DFT results

* amorphous InGaZnO4, O atom (bonded to 3 In and 1 Zn; to 2 In, 1 Ga and 1 Zn without the defect; 2.05 Å from the defect) at an O vacancy (charge +2; the missing O was bonded to 3 In; nearest metals In at 2.1 Å, In at 2.2 Å, In at 2.2 Å, Zn at 3.0 Å and In at 3.2 Å): r2SCAN meta-GGA (remark: such values missed their lab check; a learned potential made the glass) ¹⁷O quadrupolar coupling constant C_Q 2.54 MHz, electric field gradient asymmetry parameter 0.67